LAK with a full core hole on r2SCAN geometries predicts that an O atom (neighbours Ga at 1.89 Å (which has 4 O), Ga at 1.90 Å (4 O), In at 2.28 Å (6 O)) in amorphous InGaZnO₄ (defect-free, melt-quenched sample 5, broadened by 1 eV, energy scale aligned to the experimental peak of ZnO) (remark: not checked against measurements; a learned potential made the glass) has an O K-edge absorption intensity at the top of peak 1 of 3 (as a cross section) of 1.18 Mb, an absolute height of the 2nd of 3 peaks in the oxygen K-edge absorption spectrum of 1.02 Mb and an O K-edge NEXAFS cross section at the 3rd of 3 maxima of 0.35 Mb. r2SCAN with half a core hole gives an O atom (neighbours Zn at 1.97 Å (which has 4 O), In at 2.17 Å (6 O), In at 2.17 Å (6 O), In at 2.22 Å (5 O)) in In-Zn-O in the amorphous phase (In:Zn at. ratio 1:1) (defect-free, melt-quenched sample 3, broadened by 1 eV, energy scale aligned to the experimental peak of ZnO) (remark: not checked against measurements; a learned potential made the glass) an O K-edge absorption intensity at the top of peak 1 of 3 (as a cross section) of 0.96 Mb, an absolute height of the 2nd of 3 peaks in the oxygen K-edge absorption spectrum of 0.99 Mb and an O K-edge NEXAFS cross section at the 3rd of 3 maxima of 0.39 Mb.